Calculated properties

| formula | space group | method | hole mass (harmonic mean over directions) [m_e] |
|---|---|---|---|
| trigonal SrCoO₆At | P312 | OFR2 | 3.912 |